First-principles data

r2SCAN predicts that Ti5CrFe4 [P4/mmm] has an interband contribution to ε2 at 0.5 eV of 33, an interband contribution to ε2 at 0.75 eV of 21, an interband contribution to ε2 at 1 eV of 20, an interband contribution to ε2 at 1.25 eV of 23, an interband contribution to ε2 at 1.5 eV of 24 and an interband contribution to ε2 at 2 eV of 34.
r2SCAN gives Mg₂AlSn [I4/mmm, tetragonal] an interband contribution to ε2 at 3 eV of 12 and an interband contribution to ε2 at 5 eV of 1.8.
r2SCAN+rVV10 predicts that BaTiSe3 [P63/mmc] has an interband contribution to ε2 at 3 eV of 7.1 and an interband contribution to ε2 at 5 eV of 6.7.
r2SCAN gives Ti₄SiPN₂ [P6̄m2, hexagonal] an interband contribution to ε2 at 0.5 eV of 68, an interband contribution to ε2 at 0.75 eV of 38, an interband contribution to ε2 at 1 eV of 32, an interband contribution to ε2 at 1.25 eV of 35, an interband contribution to ε2 at 1.5 eV of 29 and an interband contribution to ε2 at 2 eV of 25.
r2SCAN predicts that HfTa₄Nb₂ [Ama2, orthorhombic] has an interband contribution to ε2 at 3 eV of 18 and an interband contribution to ε2 at 5 eV of 12.
r2SCAN gives RuPtGa₂ [P4/mmm, tetragonal] an interband contribution to ε2 at 0.5 eV of 21, an interband contribution to ε2 at 0.75 eV of 14, an interband contribution to ε2 at 1 eV of 19, an interband contribution to ε2 at 1.25 eV of 19, an interband contribution to ε2 at 1.5 eV of 20 and an interband contribution to ε2 at 2 eV of 16.
r2SCAN predicts that Ba₄AgTi₃O₁₂ [Im3̄m, cubic] has an interband contribution to ε2 at 0.5 eV of 15, an interband contribution to ε2 at 0.75 eV of 12, an interband contribution to ε2 at 1 eV of 2.3, an interband contribution to ε2 at 1.25 eV of 2.5, an interband contribution to ε2 at 1.5 eV of 4.0 and an interband contribution to ε2 at 2 eV of 1.4.
r2SCAN gives Y₄AgIn [P4/mmm, tetragonal] an interband contribution to ε2 at 0.5 eV of 48, an interband contribution to ε2 at 0.75 eV of 35, an interband contribution to ε2 at 1 eV of 32, an interband contribution to ε2 at 1.25 eV of 22, an interband contribution to ε2 at 1.5 eV of 18 and an interband contribution to ε2 at 2 eV of 13.
r2SCAN gives Ti₄ZnGaC₂ [P6̄m2, hexagonal] an interband contribution to ε2 at 3 eV of 13 and an interband contribution to ε2 at 5 eV of 11.
r2SCAN+rVV10 gives Cm₂Sb [I4/mmm, tetragonal] an interband contribution to ε2 at 0.5 eV of 26, an interband contribution to ε2 at 0.75 eV of 26, an interband contribution to ε2 at 1 eV of 20, an interband contribution to ε2 at 1.25 eV of 14, an interband contribution to ε2 at 1.5 eV of 14 and an interband contribution to ε2 at 2 eV of 13.
r2SCAN predicts that Y₃Mg₃RhIrCu [P6̄, hexagonal] has an interband contribution to ε2 at 3 eV of 11 and an interband contribution to ε2 at 5 eV of 4.5.
r2SCAN predicts that La2Ni3SnGe4 [P-4m2] has an interband contribution to ε2 at 3 eV of 13 and an interband contribution to ε2 at 5 eV of 12.
r2SCAN predicts that Sr₃Ag₂ [R3̄, rhombohedral] has an interband contribution to ε2 at 0.5 eV of 70, an interband contribution to ε2 at 0.75 eV of 45, an interband contribution to ε2 at 1 eV of 26, an interband contribution to ε2 at 1.25 eV of 19, an interband contribution to ε2 at 1.5 eV of 14 and an interband contribution to ε2 at 2 eV of 6.7.
r2SCAN gives Hf₂Pd₂Cu₂InAl [P4̄m2, tetragonal] an interband contribution to ε2 at 3 eV of 11 and an interband contribution to ε2 at 5 eV of 13.
r2SCAN gives Ba2AgGa3Ge4 [P-4m2] an interband contribution to ε2 at 0.5 eV of 46, an interband contribution to ε2 at 0.75 eV of 33, an interband contribution to ε2 at 1 eV of 17, an interband contribution to ε2 at 1.25 eV of 14, an interband contribution to ε2 at 1.5 eV of 18 and an interband contribution to ε2 at 2 eV of 23.
r2SCAN gives ScNi3Cu2 [P6/mmm] an interband contribution to ε2 at 3 eV of 14 and an interband contribution to ε2 at 5 eV of 6.6.
r2SCAN gives Mg₂Ta₂FeCoIr₂ [P4̄m2, tetragonal] an interband contribution to ε2 at 3 eV of 21 and an interband contribution to ε2 at 5 eV of 9.8.
r2SCAN predicts that ScFe₆Ge₆ [P6/mmm, hexagonal] has an interband contribution to ε2 at 3 eV of 17 and an interband contribution to ε2 at 5 eV of 13.
r2SCAN gives SrPdAgGa₂ [I4̄m2, tetragonal] an interband contribution to ε2 at 3 eV of 4.5 and an interband contribution to ε2 at 5 eV of 5.1.
r2SCAN predicts that Ti₄GeC₂Sb [P6̄m2, hexagonal] has an interband contribution to ε2 at 0.5 eV of 52, an interband contribution to ε2 at 0.75 eV of 40, an interband contribution to ε2 at 1 eV of 38, an interband contribution to ε2 at 1.25 eV of 22, an interband contribution to ε2 at 1.5 eV of 18 and an interband contribution to ε2 at 2 eV of 16.
r2SCAN predicts that Ta₃W₃B₄ [Amm2, orthorhombic] has an interband contribution to ε2 at 3 eV of 19 and an interband contribution to ε2 at 5 eV of 14.
r2SCAN predicts that Ba₂Mg₄In₃Ga [P4̄m2, tetragonal] has an interband contribution to ε2 at 3 eV of 13 and an interband contribution to ε2 at 5 eV of 3.3.
r2SCAN predicts that Rh₂AuSn [Fm3̄m, cubic] has an interband contribution to ε2 at 3 eV of 12 and an interband contribution to ε2 at 5 eV of 7.6.
r2SCAN gives Mg₄Pd₅Sn [P4/mmm, tetragonal] an interband contribution to ε2 at 0.5 eV of 71, an interband contribution to ε2 at 0.75 eV of 34, an interband contribution to ε2 at 1 eV of 19, an interband contribution to ε2 at 1.25 eV of 11, an interband contribution to ε2 at 1.5 eV of 7.5 and an interband contribution to ε2 at 2 eV of 6.6.